Computed values

| Crystal | Case | Theory | Remark | Result |
|---|---|---|---|---|
| organosilicate glass (SiCOH) with one methyl group to each Si (modelled as Si22C22O33H66) | reaction Si-O + HF → Si-F + H-O of one molecule with one Si-O bond, at one 1.63 Å bond picked as typical, with the attacked Si bonded to 3 O and 1 C, and the leaving O to 2 Si at an angle of 148° to the bond | r2SCAN+rVV10 | this method missed its lab check on reaction energies; the glass is a bond-switching model | energy of the product minus that of the free molecule plus the empty glass -0.35 eV |
| a-HfO2 with a surface OH coverage of 6.7 per nm² | reaction Ru(cymene)(chd) → Ru(cymene)* + chd (Ru(cymene)(chd) = (1,3-cyclohexadiene)(p-cymene)ruthenium), slab cell with a surface area of 1.19 nm² | r2SCAN+rVV10 | not checked against measurements; one patch of a glass that a learned potential made | adsorbed-product state energy with respect to the isolated reactants 1.46 eV; ΔE_rxn (separated reactants → separated products) 2.00 eV; energy of the separated products relative to the separated reactants, with surface annealing 1.54 eV; ΔE_des (gaseous product) 0.55 eV |
| the reaction SiF4* → SiF3* + F* on Mo(321) precovered with 16.2 Si per nm² | 1.11 nm² cell | RPBE//rev-vdW-DF2 | not checked against measurements; the surface itself rearranges | reaction energy for separately adsorbed reactants and products -0.05 eV |
| the reaction CH3C(CH2)O* + O* → CH3C(CH)O* + OH* on Ru(0001) | - | optB88-vdW//rev-vdW-DF2 | not checked against measurements | reaction energy for separately adsorbed reactants and products 0.36 eV |
| surface reaction AlH3Cl_ads → AlH3_ads + Cl_ads on single-crystal Cu(111) | - | rev-vdW-DF2 | this method puts whole depositions too far uphill | reaction energy for separately adsorbed reactants and products 0.42 eV |
| reaction Ir(acac)* + O* → Ir* + CH3C(O)2CHC(CH3)O* on Ir(111) | acac: acetylacetonate | optB88-vdW//rev-vdW-DF2 | this method puts whole depositions too far uphill | reaction energy for separately adsorbed reactants and products 0.67 eV |
| amorphous SiO2 | reaction Si-O + CH3OH → Si-OCH3 + H-O of one molecule with one Si-O bond, at one 1.64 Å bond picked for a low transition state, with the attacked Si bonded to 4 O, and the leaving O to 2 Si at an angle of 128° to the bond | PBE0-D3(BJ) on r2SCAN+rVV10 geometries | the same calculation in r2SCAN+rVV10 missed its lab check on reaction energies; a learned potential made the glass | energy of the product minus that of the free molecule plus the empty glass -0.70 eV |
| the reaction SiH2OCH3* → SiHOCH3* + H* on Si-terminated TaSi2(10-12) | - | RPBE//rev-vdW-DF2 | not checked against measurements; the surface itself rearranges | reaction energy for separately adsorbed reactants and products -0.15 eV |